Simulation summary

According to DFT (LDA), AlB5P6 (No. 38) (P = 1 GPa) has a density of states within about 0.4 eV of the Fermi energy of 0.076 states/eV per atom. At the DFT-PBEsol level, ScPb2NbO6 (No. 25) (-1.6% strain applied along the [010] axis) shows a volume of 13.6 Å3/atom. According to HSE06+D3(BJ)-ATM, HfZrSn2S8 (No. 6) ((001) biaxial strain, ε = -2%) has a calculated energy band gap of 1.58 eV. At the PET-OMAD-S (machine-learned potential) level, CdAs (Pbca) shows an enthalpy of formation of -0.05 eV per atom.